low-density a-InGaZnO$_4$ (ρ = 4.75 g/cm³), Zn atom (bonded to 4 O; 3.89 Å from the defect) at interstitial H (charge +1; as a hydroxyl; nearest metals Zn at 2.4 Å, Ga at 2.5 Å, Ga at 2.6 Å, In at 2.8 Å and In at 3.0 Å)
functional: LAK on r2SCAN geometries
remark: such values missed their lab check; a learned potential made the glass; includes a lasting rearrangement of the glass
quadrupole coupling C_Q of ⁶⁷Zn: -26.6 MHz